Simulation summary

Compound	Symmetry	Case	Method	Remark	Result
orthorhombic Ni1 Pd1 Pt1 Ru3	Pmm2	(001) biaxial strain, ε = +2%	CHGNet 0.3.0 (machine-learned potential)	-	average volume per atom 14.3 Å3/atom
BeGeS3	R3m	-	PBE+D3(BJ)	-	CBM effective mass 0.35 m0
zinc-blende SiGe	F-43m	-	PET-OMat-S (machine-learned potential)	-	energy per atom referenced to the P3m1 structure 1.10 meV atom⁻¹
cubic Laves phase LuAl2	Fd-3m	-	r2SCAN meta-GGA	-	average volume per atom 19.0 Å3/atom
tetragonal Ca1 Se2	I4/mmm	+1% [001] uniaxial strain	PBE+D3(BJ)	-	lattice parameter along the a axis 3.903 Å; c-axis length 10.00 Å; calculated density 4.318 g/cm3; mean nearest-neighbour (NN) spacing 2.648 Å; shortest Se nearest-neighbour distance 2.461 Å; maximum distance from Se to its first-shell neighbors 2.461 Å
Ga2 Te3	-	ultrathin sheet	r2SCAN meta-GGA	-	calculated electronic band gap 0.00 eV
trigonal C1 Hf1 N2 Ta2	P3m1	-	AM05	-	N(E) within ~0.2 eV of EF 0.364 states/eV per atom
SnCdGe2N4	Cm	-	GGA-PBEsol	-	average volume per atom 13.5 Å3/atom
HfMoCN	P-6	at 12 GPa	r2SCAN meta-GGA	-	average volume per atom 11.4 Å3/atom
trigonal Au1 In1 Sb2	P3m1	-	GGA-PBEsol	without LO-TO splitting	highest-frequency Γ mode without LO–TO splitting 172 cm-1
NbWO4	Cmmm	-	GGA-PBE	-	average volume per atom 11.6 Å3/atom
orthorhombic Ir1 Ru3	Pmm2	(010) biaxial strain, ε = -0.75%	PET-MAD-S 1.6 (machine-learned potential)	-	strain-induced change in total energy 2.712 meV atom⁻¹; mean biaxial stress (tension positive) -4.344 GPa